Computed values

Task: estimate the WC result for the (110) surface of TaNb3 [Fm-3m] (9.3 Å film) (remark: doubtful: it includes the strain energy of another functional's geometry).
Answer: surface energy σ 2.35 J/m^2

Q: What does PBE+D3 give for a (110)-oriented surface of δ-H4NBr (5.6 Å thick film)?
A: The surface energy σ is 0.30 J/m^2.

Q: What does DFT-LDA give for a (110)-oriented surface of NbRu2Al [Fm-3m] (8.6 Å thick film)?
A: The surface energy σ is 2.90 J/m^2.

Q: What does PW91 give for a (111)-oriented surface of PdRu3 [Pm-3m] (17.5 Å thick film) (remark: doubtful: it includes the strain energy of another functional's geometry)?
A: The surface energy σ is 1.97 J/m^2.

Q: What does GGA-PBEsol give for a (111)-oriented surface of Cu3Au-type Pd3Sn (11.5 Å thick film)?
A: The surface energy σ is 1.41 J/m^2.

Task: estimate the SevenNet-l3i5 (machine-learned potential) result for a (11-20)-oriented surface of MnFeNi [P3m1] (4.9 Å thick film).
Answer: surface energy σ 2.23 J/m^2

Task: estimate the PET-OMat-S (machine-learned potential) result for a (010)-oriented surface of AuCuSn2 [Pnnm] (14.6 Å thick film).
Answer: surface energy σ 0.58 J/m^2

Q: What does GGA-PBEsol give for a (101)-oriented surface of Ni2TlSe2 [I4/mmm] (11.0 Å thick film)?
A: The surface energy σ is 0.47 J/m^2.

Task: estimate the SCAN result for the (11-20) surface of Ba2PCl [R-3m] (9.2 Å film) (remark: doubtful: it includes the strain energy of another functional's geometry).
Answer: surface energy σ 0.63 J/m^2

Q: What does PBE+D3(BJ) give for a (11-20)-oriented surface of Cd2SSe [P3m1] (6.4 Å thick film) (remark: doubtful: it includes the strain energy of another functional's geometry)?
A: The surface energy σ is 0.46 J/m^2.

Task: estimate the PET-OMat-S (machine-learned potential) result for a (11-20)-oriented surface of RuPdSi4 [R-3m] (6.0 Å thick film).
Answer: surface energy σ 1.14 J/m^2

Task: estimate the GGA-PBE result for a (11-20)-oriented surface of BaNa9 [P-6m2] (7.8 Å thick film).
Answer: surface energy σ 0.21 J/m^2

Task: estimate the MEAM (force field) result for a (001)-oriented surface of Mn [Fm-3m] (3.5 Å thick film).
Answer: surface energy σ 1.45 J/m^2

Task: estimate the rev-vdW-DF2 result for a (11-20)-oriented surface of CdZnSe2 [P3m1] (6.2 Å thick film) (remark: doubtful: it includes the strain energy of another functional's geometry).
Answer: surface energy σ 0.39 J/m^2

Q: What does PET-MAD-S 1.6 (machine-learned potential) give for a (111)-oriented surface of Cs2TiCl6 [Fm-3m] (17.6 Å thick film)?
A: The surface energy σ is 0.08 J/m^2.

Q: What does GGA-PBE give for the (001) surface of MgTa2O6 [P42/mnm] (9.2 Å film) (remark: doubtful: it includes the strain energy of another functional's geometry)?
A: The surface energy σ is 1.85 J/m^2.

Task: estimate the PET-OMAD-S (machine-learned potential) result for a (001)-oriented surface of WGeSi [C2/m] (18.3 Å thick film).
Answer: surface energy σ 1.55 J/m^2

Task: estimate the GGA-PBEsol result for a (010)-oriented surface of CdZnTe2 [Cm] (4.4 Å thick film).
Answer: surface energy σ 0.24 J/m^2

Q: What does GGA-PBEsol give for a (010)-oriented surface of CuAl2 [Cmmm] (17.4 Å thick film)?
A: The surface energy σ is 1.25 J/m^2.

Task: estimate the WC result for the (10-10) surface of Mg2ZnO3 [P-3m1] (7.7 Å film) (remark: doubtful: it includes the strain energy of another functional's geometry).
Answer: surface energy σ 2.76 J/m^2

Q: What does PET-OMat-S (machine-learned potential) give for a (11-20)-oriented surface of CdZnS2 [R3m] (3.9 Å thick film)?
A: The surface energy σ is 0.26 J/m^2.

Task: estimate the PET-OMAD-S (machine-learned potential) result for a (001)-oriented surface of baddeleyite-type HfO2 (5.2 Å thick film).
Answer: surface energy σ 1.39 J/m^2

Task: estimate the r2SCAN meta-GGA result for a (100)-oriented surface of Nb2W3Mo2 [C2/m] (4.9 Å thick film) (remark: doubtful: it includes the strain energy of another functional's geometry).
Answer: surface energy σ 3.23 J/m^2

Task: estimate the r2SCAN meta-GGA result for the (010) surface of SnGeSb2Te5 [Cm] (12.2 Å film) (remark: doubtful: it includes the strain energy of another functional's geometry).
Answer: surface energy σ 0.16 J/m^2